We ran r2SCAN+rVV10 on a Zn-on-Pt substitution in monoclinic Pt2Rh2Ti3 in C2/m (sublattice concentration 1/8) and found that its density of states N(E) averaged over approximately E_F ± 0.4 eV is 0.763 states/eV per atom.
We ran r2SCAN on a neutral Be monovacancy (site 2 of 2) in hexagonal Laves phase WBe2 (36-atom supercell) and found that its average outward relaxation of the first-neighbor shell around the defect is -0.003 Å and its largest displacement of a host atom is 0.036 Å.
When monoclinic Ga2Ag2SO3 in C2 is calculated with SevenNet-l3i5 (machine-learned potential), the elastic Debye temperature θ_D is 238.2 K.
When hexagonal ordered GaTe0.5S0.5 in P63mc is calculated with PET-OMat-S+D3(BJ) (machine-learned potential), the B_0 is 30 GPa.
When monoclinic MoWS3Te in Pm is calculated with PET-OMat-S+D3(BJ) (machine-learned potential), the B_0 is 54 GPa.
We ran optB88-vdW on the trigonal Y2SSeH2 (11-20) surface in P-3m1 (t_film = 9.4 Å) and found that its ionization potential is 5.2 eV.
We ran PBEsol on a S-on-O substitution (next to 1 Ge, 1 Hf and 1 Sn) in monoclinic SnHfGe2O8 in C2/m (sublattice concentration 1/24) and found that its computed widest DOS gap near the Fermi level E_F is 1.326 eV and its computed energy gap between occupied and unoccupied states is 1.326 eV.
When a neutral Ir monovacancy in monoclinic IrCuCl6 in C2/m (32-atom cell, chemical potentials of the pure elements) is calculated with r2SCAN (remark: doubtful: it includes the strain energy of another functional's geometry), the defect formation energy is 4.7 eV.